Simulation summary

compound & symmetry & case & theory & remark & result \\
\hline
4H-SiC & P63mc & +1.5% biaxial strain in the (10-10) plane & EDIP (force field) & - & strain energy Es 6.995 meV atom⁻¹; ⟨σ∥⟩ (tension positive) 7.068 GPa \\
AlSc3O & #65 & - & r²SCAN & - & a-axis lattice constant 6.171 Å; lattice constant b 12.85 Å; lattice constant c 4.277 Å; crystallographic density Dx 3.483 g/cc; average nearest-neighbour interatomic distance 2.359 Å \\
ordered Sn0.5Ge0.5S2 & #7 & - & r²SCAN+D3(BJ)-ATM & - & static dielectric constant κ 8.9 \\
ordered Mg0.25Cd0.5Hg0.25Te & #111 & - & GGA-PBEsol & - & volume 34.0 Å³ per atom \\
CuPN2 & I-42d & +0.8% uniaxial strain along [001] & r²SCAN & without LO-TO splitting & ω_max(Γ) 1022 cm⁻¹ \\
AlCdSbSe & #160 & - & SevenNet-l3i5 (machine-learned potential) & - & C44 13.83 GPa; Voigt-Reuss-Hill Poisson ratio ν_VRH 0.336; polycrystalline longitudinal elastic wave velocity vl 3.680 km s⁻¹; isotropic aggregate VS 1.828 km s⁻¹; θD from elastic constants 196.5 K \\
Al4Au4VNb3 & #12 & - & r²SCAN & - & density of states within about 0.4 eV of the Fermi energy 0.628 states/eV per atom; DOS spin polarization near EF 0.56 %; max. Γ phonon freq. (computed cell) 336.3 cm⁻¹; largest on-site spin moment 2.418 μB; NbAuAl–VAuAl mixing energy (P63/mmc endmembers as reference) 0.894 meV atom⁻¹ \\
HgPdTl2Br6 & #12 & fixed Tl2PdHgCl6 cell & r²SCAN & - & lowest optical phonon frequency at Γ (imaginary shown as negative) 30.91 cm⁻¹; mean clamped-ion dielectric constant 6.082; polarization-averaged long-wavelength refractive index 2.466 \\
SrAl4 & I4/mmm & on the lattice of SrMg4 & HSE & - & calculated bandgap energy 0.00 eV \\
anti-ThCr2Si2-type BiLa2O2 & - & -1.6% (001) biaxial strain & r²SCAN & - & lowest optical phonon frequency at Γ (imaginary shown as negative) 62.43 cm⁻¹ \\
ordered MgS0.75Te0.25 & #8 & - & HSE12s & - & calculated minimum vertical band gap 2.830 eV \\
ordered Cd0.5Zn0.5Se & #160 & +1% (0001) biaxial strain & GGA-PBEsol & - & volume 25.5 Å³ per atom \\
SrRhGa & P4/nmm & -0.75% biaxial strain in the (001) plane & HISS & - & volume 24.1 Å³ per atom \\
ordered Rb0.5Na0.5ScS2 & #187 & - & PET-OMAD-S (machine-learned potential) & - & ΔHf -1.78 eV per atom \\
Al4Co & #166 & - & GGA-PBEsol & - & lowest optical phonon frequency at Γ (imaginary shown as negative) 92.29 cm⁻¹ \\
ordered In0.75Ga0.25Se0.5S0.5 & #160 & uniaxially strained by +1.5% along [11-20] & DD-RSH-CAM+SOC & - & calculated minimum vertical band gap 1.639 eV \\